At the PBEsol ΔSCF on r²SCAN+rVV10 geometries level, a surface Ti atom (bonded to 5 N, and to N of the adsorbate; 0.1 Å below the adsorbate-free surface's top heavy atom; one of 2 alike) beside reacted NF3 (split into N (on N and Ti) and 3 × F (on Ti)) on pristine TiN (100) facet (coverage = 0.86/nm2) (remark: its lab check passed, but had no case like this; its calibration, in a metal, may not carry over; other products may be lower) shows a core-level Ti 2p3/2 binding energy (from the Fermi level, calibrated to one measured line) of 454.85 eV.
According to r²SCAN ΔSCF on r²SCAN+rVV10 geometries, a surface Ti atom (bonded to 4 Si, and to O of the adsorbate; 0.2 Å above the adsorbate-free surface's top heavy atom) beside reacted O3 (split into 3 × O (on Si and Ti)) on bare (001) surface of C54-TiSi2 (coverage = 0.64/nm2) (remark: its lab check passed, but had no case like this; the thin slab distorts; the surface is metastable, as it has a lower form; its calibration, in a metal, may not carry over; other products may be lower) has a core-level Ti 2p3/2 binding energy (from the Fermi level, calibrated to one measured line) of 454.48 eV.